First-principles data

| formula | space group | system | theory | migration barrier for interstitial Cu along the easiest path, by HSE06 [eV] |
|---|---|---|---|---|
| CaGeO3 perovskite | Pnma | ion: Cu, by: interstitial, directions: 1 | a search for hops corrected in HSE06 (with a learned potential, which alone relaxed some or all structures) | 0.594 |
| tetragonal BaLa2PtO5 | P4/mbm | - | a search for hops corrected in HSE06 (with a learned potential, which alone relaxed some or all structures) | 0.801 |
| orthorhombic Ba2Ga6O11 | Pnnm | - | HSE06 (on a learned potential's structures, which DFT didn't relax again where its forces were small, with any size correction from that potential's own relaxations, and in HSE06's lattice) | 1.637 |
| tetragonal CrGeSbO6 | P42nm | - | HSE06 (on a learned potential's structures, which DFT didn't relax again where its forces were small, with any size correction from that potential's own relaxations, and in HSE06's lattice) | 0.651 |